LDA run on Sr2Ag2TeSBr2 (Imma) (remark: doubtful: it includes the strain energy of another functional's geometry) finished: alloy formation enthalpy from the P4/nmm parent compounds SrAgTeBr and SrAgSBr = -2.454 meV/atom